| compound | symmetry | case | method | result |
|---|---|---|---|---|
| LaFe2P2 | #139 | at 6 GPa | vdW-DF2 | lowest optical-branch frequency at the BZ center (negative for an imaginary mode) 106.2 1/cm |
| ordered Ga0.5Al0.5P0.75Sb0.25 | #160 | +4.5% shear strain between [0001] and [1-100] | MACE-MPA-0 (machine-learned potential) | lowest optical-branch frequency at the BZ center (negative for an imaginary mode) 49.36 1/cm |
| Cd3STe2 | #186 | - | GGA-PBEsol | lowest optical-branch frequency at the BZ center (negative for an imaginary mode) 18.27 1/cm; κ_l,avg (300 K) 3.032 W/m-K; lattice contribution to the thermal conductivity normal to the c axis at room temperature 3.200 W/m-K; lattice contribution to the c-axis thermal conductivity at room temperature 2.695 W/m-K; average κ_L at room temperature (isotopically pure) 3.064 W/m-K |
| Hf2ZrRh | #123 | -1.6% uniaxial strain along [110] | PET-MAD-S 1.6 (machine-learned potential) | lowest optical-branch frequency at the BZ center (negative for an imaginary mode) 82.82 1/cm |
| ordered Mg0.5Cd0.25Zn0.25Te | #115 | +1% biaxial strain in the (110) plane | r2SCAN meta-GGA | lowest optical-branch frequency at the BZ center (negative for an imaginary mode) 34.80 1/cm; mean high-frequency relative permittivity 6.172; isotropically averaged refractive index n(λ → ∞) 2.484 |
| NbHf5C6 | P-3m1 | - | r2SCAN meta-GGA | lowest optical-branch frequency at the BZ center (negative for an imaginary mode) 73.98 1/cm |
| Heusler MnCo2Sn | - | -1.5% biaxial strain in the (001) plane | PET-OMat-S (machine-learned potential) | lowest optical-branch frequency at the BZ center (negative for an imaginary mode) 198.3 1/cm |
| Rb3Br2Cl | #63 | - | r2SCAN meta-GGA | lowest optical-branch frequency at the BZ center (negative for an imaginary mode) 48.50 1/cm; mean high-frequency relative permittivity 2.360; isotropically averaged refractive index n(λ → ∞) 1.536 |
| CaPt3Si | #107 | - | PET-OMat-S (machine-learned potential) | lowest optical-branch frequency at the BZ center (negative for an imaginary mode) 89.05 1/cm |
| SnC (tin monocarbide) | #136 | +1% uniaxial strain along [001], other dimensions held | GGA-PBEsol | lowest optical-branch frequency at the BZ center (negative for an imaginary mode) 47.20 1/cm |
| Mg2CdHg4S7 | #160 | +0.5% biaxial strain in the (0001) plane | GGA-PBEsol | lowest optical-branch frequency at the BZ center (negative for an imaginary mode) 17.08 1/cm |
| Ni2AuCd | #123 | -1% uniaxial strain along [100] | HSE06 hybrid DFT | lowest optical-branch frequency at the BZ center (negative for an imaginary mode) 81.49 1/cm |